{"formula": "aqueous conversion of [Sn(C2H8N2)(OH)]⁺ (trigonal pyramidal, singlet, ligand bound by 2 amine N) to [Sn(C2H8N2)(OH)(H2O)]⁺ (seesaw, singlet, ligand bound by 2 amine N)", "case": "balanced by liquid water; ligand, in any protonation state: ethylenediamine", "xc": "ωB97M-V/SMD//B3LYP-D4 with 12 explicit outer waters and a learned potential's vibrations", "remark": "not checked against measurements; unsure by about 10 kJ/mol", "standard Gibbs energy change at 25 °C [kJ/mol]": 15.0}
{"formula": "the aqueous conversion of [Ge(C6H5O3)(OH)3(H2O)] (octahedral, singlet, ligand bound by 1 carbonyl O and 1 phenolic O) to [Ge(C6H5O3)(OH)3] (trigonal bipyramidal, singlet, ligand bound by 1 carbonyl O and 1 phenolic O)", "case": "balanced by liquid water; ligand, in any protonation state: maltolate", "xc": "ωB97M-V/SMD//B3LYP-D4 with 12 explicit outer waters and a learned potential's vibrations", "remark": "not checked against measurements; unsure by about 10 kJ/mol", "standard Gibbs energy change at 25 °C [kJ/mol]": 24.0}
{"formula": "aqueous conversion of [Ba(C6H5O7)(H2O)5]⁻ (distorted dodecahedral, singlet, ligand bound by 1 alcohol OH and 2 carboxyl O, protonated at coordinated alcohol O) to [Ba(C6H5O7)(H2O)6]⁻ (capped square antiprismatic, singlet, ligand bound by 3 carboxyl O, protonated at alcohol O)", "case": "balanced by liquid water; ligand, in any protonation state: citrate", "xc": "PBE0-D3(BJ)/SMD//B3LYP-D4 with no outer waters", "remark": "not checked against measurements", "standard Gibbs energy change at 25 °C [kJ/mol]": 32.9}
{"formula": "the aqueous conversion of [Bi(C2O4)2(H2O)3]⁻ (distorted pentagonal bipyramidal, singlet, ligand bound by 4 carboxyl O) to [Bi(C2O4)2(H2O)]⁻ (square pyramidal, singlet, ligand bound by 4 carboxyl O)", "case": "balanced by liquid water; ligand, in any protonation state: oxalate", "xc": "r2SCAN-D4/SMD//B3LYP-D4 with no outer waters", "remark": "not checked against measurements", "standard Gibbs energy change at 25 °C [kJ/mol]": -8.0}
{"formula": "aqueous conversion of [Zr(H3SiO4)2(OH)3(H2O)]⁻ (distorted octahedral, singlet, ligand bound by 2 O, protonated at O ×6) to [Zr(H3SiO4)2(OH)3(H2O)]⁻ (octahedral, singlet, ligand bound by 2 O, protonated at O ×6)", "case": "ligand, in any protonation state: silicate", "xc": "PBE0-D3(BJ)/SMD//B3LYP-D4 with no outer waters", "remark": "not checked against measurements", "standard Gibbs energy change at 25 °C [kJ/mol]": -8.4}
{"formula": "aqueous conversion of [Ce(C3H2O4)2(H2O)4] (square antiprismatic, singlet, ligand bound by 4 carboxyl O) to [Ce(C3H2O4)2(H2O)5] (tricapped trigonal prismatic, singlet, ligand bound by 4 carboxyl O)", "case": "balanced by liquid water; ligand, in any protonation state: malonate", "xc": "PBE0-D3(BJ)/SMD//B3LYP-D4 with no outer waters", "remark": "not checked against measurements", "standard Gibbs energy change at 25 °C [kJ/mol]": 21.0}
{"formula": "aqueous conversion of [Y(C2H3O2)2(H2O)5]⁺ (tricapped trigonal prismatic, singlet, ligand bound by 4 carboxyl O) to [Y(C2H3O2)2(H2O)7]⁺ (tricapped trigonal prismatic, singlet, ligand bound by 2 carboxyl O)", "case": "balanced by liquid water; ligand, in any protonation state: acetate", "xc": "ωB97M-V/SMD//B3LYP-D4 with no outer waters", "remark": "not checked against measurements", "standard Gibbs energy change at 25 °C [kJ/mol]": 29.6}
{"formula": "the aqueous conversion of [Sn(NH2OH)(OH)(H2O)2]⁺ (distorted seesaw, singlet, ligand bound by 1 O on N, protonated at amine N) to [Sn(NH2OH)(OH)(H2O)2]⁺ (seesaw, singlet, ligand bound by 1 amine N, protonated at O on N)", "case": "ligand, in any protonation state: hydroxylamine", "xc": "r2SCAN-D4/SMD//B3LYP-D4 with no outer waters", "remark": "not checked against measurements", "standard Gibbs energy change at 25 °C [kJ/mol]": 3.1}
{"formula": "the aqueous conversion of [Ti(C2H8O7P2)(OH)2(H2O)2]²⁺ (octahedral, singlet, ligand bound by 2 phosphoryl O, protonated at alcohol O and phosphoryl O ×4) to [Ti(C2H8O7P2)(OH)2(H2O)3]²⁺ (octahedral, singlet, ligand bound by 1 phosphoryl O, protonated at alcohol O and phosphoryl O ×4)", "case": "balanced by liquid water; ligand, in any protonation state: 1-hydroxyethane-1,1-diphosphonate", "xc": "PBE0-D3(BJ)/SMD//B3LYP-D4 with no outer waters", "remark": "not checked against measurements", "standard Gibbs energy change at 25 °C [kJ/mol]": 10.6}
{"formula": "aqueous conversion of [Zn(C2H4NO2)3]⁻ (distorted octahedral, singlet, ligand bound by 3 amine N and 3 carboxyl O) to [Zn(C2H4NO2)3(H2O)]⁻ (octahedral, singlet, ligand bound by 3 amine N and 2 carboxyl O)", "case": "balanced by liquid water; ligand, in any protonation state: glycinate", "xc": "r2SCAN-D4/SMD//B3LYP-D4 with no outer waters", "remark": "not checked against measurements", "standard Gibbs energy change at 25 °C [kJ/mol]": 27.8}
{"formula": "aqueous conversion of [Fe(H3SiO4)2(H2O)4] (octahedral, quintet, ligand bound by 2 O, protonated at O ×6) to [Fe(H3SiO4)2(H2O)3] (trigonal bipyramidal, quintet, ligand bound by 2 O, protonated at O ×6)", "case": "balanced by liquid water; ligand, in any protonation state: silicate", "xc": "PBE0-D3(BJ)/SMD//B3LYP-D4 with no outer waters", "remark": "not checked against measurements", "standard Gibbs energy change at 25 °C [kJ/mol]": -10.6}
{"formula": "aqueous conversion of [Hf(C4H4O4)(OH)2(H2O)2] (octahedral, singlet, ligand bound by 2 carboxyl O) to [Hf(C4H5O4)(OH)3(H2O)2] (octahedral, singlet, ligand bound by 1 carboxyl O, protonated at carboxyl O)", "case": "balanced by liquid water; ligand, in any protonation state: succinate", "xc": "ωB97M-V/SMD//B3LYP-D4 with 12 explicit outer waters and a learned potential's vibrations", "remark": "not checked against measurements; unsure by about 10 kJ/mol", "standard Gibbs energy change at 25 °C [kJ/mol]": 25.0}
{"formula": "aqueous conversion of [Pb(C3H4N2)2(H2O)2]²⁺ (distorted seesaw, singlet, ligand bound by 2 ring N, protonated at ring N ×2) to [Pb(C3H4N2)2(H2O)]²⁺ (trigonal pyramidal, singlet, ligand bound by 2 ring N, protonated at ring N ×2)", "case": "balanced by liquid water; ligand, in any protonation state: imidazole", "xc": "ωB97M-V/SMD//B3LYP-D4 with no outer waters", "remark": "not checked against measurements", "standard Gibbs energy change at 25 °C [kJ/mol]": -2.0}
{"formula": "the aqueous conversion of [Co(C4H5O6)(H2O)4]²⁺ (octahedral, singlet, ligand bound by 1 alcohol OH and 1 carboxyl O, protonated at alcohol O, carboxyl O and coordinated alcohol O) to [Co(C4H5O6)(H2O)5]²⁺ (octahedral, singlet, ligand bound by 1 carboxyl O, protonated at alcohol O ×2 and carboxyl O)", "case": "balanced by liquid water; ligand, in any protonation state: L-tartrate", "xc": "ωB97M-V/SMD//B3LYP-D4 with no outer waters", "remark": "not checked against measurements", "standard Gibbs energy change at 25 °C [kJ/mol]": 15.7}
{"formula": "aqueous conversion of [SnI(H2O)5]⁺ (pentagonal pyramidal, singlet) to [SnI(H2O)2]⁺ (trigonal pyramidal, singlet)", "case": "balanced with H2O(l)", "xc": "PBE0-D3(BJ)/SMD//B3LYP-D4 with no outer waters", "remark": "not checked against measurements; a structure keeps a stray imaginary mode", "standard Gibbs energy change at 25 °C [kJ/mol]": -14.7}
{"formula": "aqueous conversion of [Mg(C3H2O4)(OH)(H2O)3]⁻ (octahedral, singlet, ligand bound by 2 carboxyl O) to [Mg(C3H2O4)(OH)(H2O)4]⁻ (octahedral, singlet, ligand bound by 1 carboxyl O)", "case": "balanced by liquid water; ligand, in any protonation state: malonate", "xc": "r2SCAN-D4/SMD//B3LYP-D4 with no outer waters", "remark": "not checked against measurements", "standard Gibbs energy change at 25 °C [kJ/mol]": 11.2}
{"formula": "aqueous conversion of [Ca(C2O4)(OH)(H2O)6]⁻ (distorted dodecahedral, singlet, ligand bound by 1 carboxyl O) to [Ca(C2O4)(OH)(H2O)5]⁻ (capped trigonal prismatic, singlet, ligand bound by 1 carboxyl O)", "case": "balanced by liquid water; ligand, in any protonation state: oxalate", "xc": "r2SCAN-D4/SMD//B3LYP-D4 with no outer waters", "remark": "not checked against measurements", "standard Gibbs energy change at 25 °C [kJ/mol]": -0.5}
{"formula": "aqueous conversion of [TiF2(OH)3(H2O)]²⁻ (octahedral, doublet) to [TiF2(OH)3]²⁻ (trigonal bipyramidal, doublet)", "case": "balanced with H2O(l)", "xc": "r2SCAN-D4/SMD//B3LYP-D4 with no outer waters", "remark": "not checked against measurements", "standard Gibbs energy change at 25 °C [kJ/mol]": -18.8}
{"formula": "aqueous conversion of [Mn(C2H3O2)(H2O)5]²⁺ (octahedral, quintet, ligand bound by 1 carboxyl O) to [Mn(C2H4O2)(OH)(H2O)4]²⁺ (octahedral, quintet, ligand bound by 1 carboxyl O, protonated at carboxyl O)", "case": "balanced by liquid water; ligand, in any protonation state: acetate", "xc": "ωB97M-V/SMD//B3LYP-D4 with no outer waters", "remark": "not checked against measurements", "standard Gibbs energy change at 25 °C [kJ/mol]": -11.4}
{"formula": "aqueous conversion of [Pb(C3H3O4)(H2O)3]⁺ (roughly square pyramidal, singlet, ligand bound by 2 carboxyl O, protonated at carboxyl O) to [Pb(C3H3O4)(H2O)5]⁺ (capped trigonal prismatic, singlet, ligand bound by 2 carboxyl O, protonated at carboxyl O)", "case": "balanced by liquid water; ligand, in any protonation state: malonate", "xc": "LC-ωPBE-D3(BJ)/SMD//B3LYP-D4 with no outer waters", "remark": "not checked against measurements", "standard Gibbs energy change at 25 °C [kJ/mol]": 14.9}
{"formula": "aqueous conversion of [Cu(C8H4O4)(H2O)2]⁻ (T-shaped, singlet, ligand bound by 1 carboxyl O) to [Cu(C8H4O4)(H2O)3]⁻ (tetrahedral, singlet, ligand bound by 1 carboxyl O)", "case": "balanced by liquid water; ligand, in any protonation state: phthalate", "xc": "r2SCAN-D4/SMD//B3LYP-D4 with no outer waters", "remark": "not checked against measurements", "standard Gibbs energy change at 25 °C [kJ/mol]": 5.3}
{"formula": "aqueous conversion of [Co(H3SiO4)(OH)(H2O)4]⁺ (octahedral, singlet, ligand bound by 1 O, protonated at O ×3) to [Co(H3SiO4)(OH)(H2O)4]⁺ (octahedral, quintet, ligand bound by 1 O, protonated at O ×3)", "case": "ligand, in any protonation state: silicate", "xc": "LC-ωPBE-D3(BJ)/SMD//B3LYP-D4 with no outer waters", "remark": "not checked against measurements", "standard Gibbs energy change at 25 °C [kJ/mol]": 4.5}
{"formula": "the aqueous conversion of [Hg(NH2OH)2(H2O)3]²⁺ (distorted square pyramidal, singlet, ligand bound by 2 amine N, protonated at O on N ×2) to [Hg(NH2OH)2(H2O)]²⁺ (T-shaped, singlet, ligand bound by 2 amine N, protonated at O on N ×2)", "case": "balanced by liquid water; ligand, in any protonation state: hydroxylamine", "xc": "r2SCAN-D4/SMD//B3LYP-D4 with no outer waters", "remark": "not checked against measurements", "standard Gibbs energy change at 25 °C [kJ/mol]": 21.4}
{"formula": "aqueous conversion of [Ca(H2SiO4)(H2O)6] (capped octahedral, singlet, ligand bound by 1 O, protonated at O ×2) to [Ca(H3SiO4)(OH)(H2O)5] (pentagonal bipyramidal, singlet, ligand bound by 1 O, protonated at O ×3)", "case": "balanced by liquid water; ligand, in any protonation state: silicate", "xc": "r2SCAN-D4/SMD//B3LYP-D4 with no outer waters", "remark": "not checked against measurements", "standard Gibbs energy change at 25 °C [kJ/mol]": 1.4}